Computed values

[PBEsol on HSE06 geometries] AlN, substitutional Ti impurity at the Al site adjacent to a substitutional Sc impurity at the Al site, charge -1, spin 1, about Cs symmetry, nucleus: Al with 4 N at 1.84 to 1.90 Å, 3.18 Å from the atom with the most spin, mean of 2 alike (remark: the isotropic part lacks core polarization): isotropic ²⁷Al hyperfine coupling a = 11.8 MHz, axial ²⁷Al hyperfine coupling b (A∥ = a + 2b) = 0.72 MHz